DFT results

r²SCAN+rVV10 predicts that GaN(10-10), with one OH on each top Ga and one H on each top N, after adsorbing 8.1 HCl per nm² (0.99 nm² cell) (remark: a rebuilt layer, which a real surface needn't reach; from a provisional projection) has a mean ICOHP of the intact back bonds to Ga before the modification (surface N bonded to 1 H of the added atoms) of -5.72 eV and a mean ICOHP of the intact back bonds to Ga after the modification (surface N bonded to 1 H of the added atoms) of -5.54 eV.